Simulation summary

compound, symmetry, system, theory, typical distance from Ge to the nearest Ge [Å], typical distance from Ge to the nearest Cu [Å], typical distance from Ge to the nearest Al [Å], typical distance from Cu to the nearest Cu [Å], typical distance from Cu to the nearest Al [Å], typical distance from Al to the nearest Al [Å]
CuAl₂, "I4/mcm, no. 140", "Ge randomly substituted for Al, 18% of Al sites, equivalent to 11.9 per 100 total lattice sites", DFT (PBEsol), 3.13, 2.55, 2.63, 2.44, 2.54, 2.72